Calculations on a Ga atom (neighbours O at 1.80, 1.83 and 1.86 Å; H at 1.70 Å; nearest metal Ga at 3.18 Å; 1.7 Å from the defect) at an O vacancy holding two H (charge +2; as one H on metal and a hydroxyl; the missing O was bonded to 1 In and 2 Ga; nearest metals Ga at 1.8 Å, Ga at 1.9 Å, In at 2.4 Å, Ga at 3.4 Å and In at 3.8 Å) in amorphous In-Ga oxide (In:Ga = 1:1) with LAK on r2SCAN geometries (remark: such values missed their lab check; a learned potential made the glass; the sign means little, as η is near 1) yield a quadrupole coupling C_Q of ⁷¹Ga of 24.4 MHz and a field-gradient asymmetry η of 0.89.
Calculations on anatase TiO2 with 2 Ti replaced by W and 1 Ti vacancy per 8 f.u. (lowest arrangement found, stress-free, space group P2, the ideal anatase cell's axes a ≤ b) with r2SCAN+rVV10 (remark: not checked against measurements; includes local shifts around the defects) yield a mean polar displacement of Ti along a of 0.029 Å, a mean polar displacement of Ti along b of 0.029 Å and a mean polar displacement of Ti along c of 0.000 Å.
With LAK on r2SCAN geometries, we obtain for an O atom (bonded to 3 In and 1 Zn at 2.09 to 2.23 Å) in amorphous InGaZnO4 of low density (4.75 g/cm³) (defect-free, quenched sample 2) (remark: such values missed their lab check; a learned potential made the glass) a quadrupole coupling C_Q of ¹⁷O of 2.92 MHz.
With HSE06 on r2SCAN geometries, we obtain for an O atom (bonded to 1 In and 3 Zn; to 2 In and 2 Zn without the defect; 3.83 Å from the defect) at an O vacancy holding two H (charge 0; as two H on metals; the missing O was bonded to 1 In and 3 Zn; nearest metals Zn at 1.8 Å, In at 2.1 Å, Zn at 2.1 Å, Zn at 2.6 Å and Zn at 3.5 Å) in amorphous multicomponent oxide with In, Ga and Zn cations in a mole ratio of 1:1:2 (remark: such values missed their lab check; a learned potential made the glass) a quadrupole coupling C_Q of ¹⁷O of -2.26 MHz.
With r2SCAN-D4//ωB97X-D3(BJ), we obtain for the gas-phase dissociative ionization e⁻ + Zn(SiMe3) → Zn + SiMe3⁺ + 2 e⁻ (remark: not checked against measurements) a thermochemical threshold energy at 0 K of 6.95 eV.
Calculations on the mean line of the regular O atoms inside the amorphous HfO2 in a stack of amorphous La2O3 on amorphous HfO2 with PBEsol ΔSCF on HSE06 geometries (remark: one small model of the interface; includes this model's interface dipole) yield a core-level O 1s binding energy (from the valence band maximum of amorphous La2O3, calibrated to one measured line) of 529.14 eV.
With HSE06-D3(BJ)//r2SCAN+rVV10, we obtain for tetrakis(ethylmethylamido)hafnium adsorbed on dried amorphous SiO2 surface exposing strained Si sites (free OH density 1.4 nm⁻²) (1.45 nm² cell) (remark: not checked against measurements; one patch of a glass that a learned potential made; the slab has a lower form) a molecular adsorption energy (negative if bound) of -3.75 eV.
With RPBE, we obtain for the Rh adatom on fcc Rh(100) (ideal cut) (remark: not checked against measurements) a formation energy (against the bulk) of 0.66 eV.